Calculated properties

Crystal; System; Functional; Remark; Result
gaseous SiH2(OEt)2; name: diethoxysilane; r2SCAN-D4//ωB97X-D3(BJ); not checked against measurements; "vertical ionization energy 9.63 eV; adiabatic ionization energy 9.21 eV"
amorphous InGaZnO_x (In/Ga/Zn molar ratio 2/1/1); "O atom (bonded to 1 In, 1 Ga and 1 Zn; 1.89 Å from the defect) at interstitial H (charge +1; as a hydroxyl; nearest metals In at 2.5 Å, Ga at 2.7 Å, In at 2.7 Å, In at 2.8 Å and In at 3.1 Å)"; r2SCAN; "not checked against measurements; a learned potential made the glass; without the cell's charged background, about 0.2 eV higher per unit of positive charge; with the core hole its sign may differ"; "initial-state O 1s binding-energy shift (relative to its element's mean in the defect-free film) 0.36 eV; initial-state O 1s binding-energy shift (relative to the same atom without the defect) 0.31 eV"
parallel bilayer of H-MoTe2 in AbA AbA stacking; strain: +2% biaxial, stacking order: bottom → top, anions: uppercase; r2SCAN+rVV10; not checked against measurements; "energy relative to AbA BcB stacking 90.42 meV per unit cell; interlayer spacing between the facing atomic planes 4.267 Å"
diffusion of the Si vacancy along the coincidence interface of tetragonal MoSi2(110) with β-Si3N4(0001); 3:1 surface unit cells, twist angle 29.9°, in-plane strain in Si3N4 of 3.1% and 2.8%; r2SCAN; "this method missed its lab check; an idealized interface"; segregation energy from the same defect in bulk MoSi2 (negative if bound) -0.78 eV
a-Al2O3 with a surface OH coverage of 7.2 per nm²; "reaction PhPO3H2 → C6H6O3P* + H* (by O-H scission; PhPO3H2 = phenylphosphonic acid), simulation cell cross-section 1.11 nm²"; HSE06-D3(BJ)//r2SCAN+rVV10; "r2SCAN+rVV10 missed its lab check on barriers; a lower path may exist; includes a surface proton's move; one patch of a glass that a learned potential made; other bonds change too; the slab has a lower form"; activation barrier (from the adsorbed state) 0.87 eV
aluminum nitride; (Y_{Al} + V_{Al}) complex, μ_tot(q = -1) = 2 μB, μ_tot(q = -2) = 1 μB, q = -2 in a metastable atomic configuration; HISS; -; "mass-weighted displacement ΔQ between the charge states (-1/-2) 1.71 amu^½ Å; largest displacement of an atom between the charge states (-1/-2) 0.28 Å"
MoO(OH)Cl2 adsorbate on the Si termination of hexagonal MoSi2(10-11); -; RPBE//rev-vdW-DF2; "the same calculation in rev-vdW-DF2 missed its lab check; some starts fell apart, so it may be short-lived"; formation energy (against Mo(s), HCl(g), H2O(g) and H2(g)) -1.96 eV
gas-phase dissociative electron attachment e⁻ + Cu(NHMe) → Cu⁻ + NHMe; -; r2SCAN-D4//ωB97X-D3(BJ); not checked against measurements; thermochemical threshold energy at 0 K 0.93 eV